First-principles data

* Si(111):H with one H per top Si, etch step (*Si)SiCl3 + Cl(g) → *Si• + SiCl4(g) (Cl• breaking the last Si-Si back bond; once the site has reacted with 2 HCl), 1.15 nm² slab cell: rev-vdW-DF2//r2SCAN+rVV10 (remark: not checked against measurements; its electronic state is in doubt; the path was followed in a higher electronic state) ΔE_des of the gaseous product 0.33 eV